Computed values

Crystal  Symmetry  Case  Theory  Result
beta-gallium selenide  -  -  r2SCAN+rVV10  thermal pressure at 300 K (a) 1.2 MPa/K; thermal pressure at 300 K (b) 1.2 MPa/K; thermal pressure at 300 K (c) 0.56 MPa/K
cubic Au3Te4Ti  P-43m  -  DFT-r2SCAN  phonon-limited resistivity at 300 K 150.0 μΩ cm
YFeW2O8  P-1  at 300 K  r2SCAN+U  median free path (heat carriers) 15 nm; median speed (heat carriers) 2.3 km/s; median lifetime (heat carriers) 6.5 ps
trigonal BiO6SbTi  P312  -  DFT-r2SCAN  mean phonon frequency (Bi) 83 cm-1; mean phonon frequency (Ti) 303 cm-1; mean phonon frequency (Sb) 229 cm-1; mean phonon frequency (O) 428 cm-1
monoclinic Al2F2K2O3  C2/m  -  DFT-HSE06  electronic permittivity 2.15; refractive index 1.47; birefringence 0.009; reflectance below the gap 0.036; electronic polarisability 9.25 Å³ per formula unit
LiP5  Pna21  -  DFT-r2SCAN  highest phonon frequency 497 cm-1; mean phonon frequency 283 cm-1; Debye temperature of the mean phonon frequency 542 K; widest phonon gap 50 cm-1; zero point energy 52.6 meV/atom; isochoric specific heat at 298 K 0.775 J/(g K)
orthorhombic InMgS4Sc  Imma  -  DFT-HSE06  electronic permittivity 5.80; refractive index 2.41; birefringence 0.036; reflectance below the gap 0.171; electronic polarisability 22.5 Å³ per formula unit
triclinic NaBrO2·3H2O  P-1  -  r2SCAN+rVV10 and r2SCAN  electron Frohlich coupling 6.89; hole Frohlich coupling 8.58; mean longitudinal polar phonon 43 meV
Zn2TeS  P-4m2  -  DFT-r2SCAN  mean longitudinal polar phonon 34 meV
monoclinic Cl2CsLi  C2/c  -  r2SCAN+rVV10  rms displacement along one axis at 0 K (Cs) 0.052 Å; rms displacement along one axis at 0 K (Li) 0.091 Å; rms displacement along one axis at 0 K (Cl) 0.069 Å
monoclinic Al3BN4  Cm  CB electrons  HSE06 with spin–orbit coupling  highest power factor over relaxation time (with a coefficient of at least 100 microvolt per K, 300 K) 5.4 ×10¹⁰ W/(m K² s)
rhombohedral CsHoS2  R-3m  at a temperature of 600 K  r2SCAN+rVV10  frequency below which heat is carried (50%) 48 cm-1; frequency below which heat is carried (90%) 109 cm-1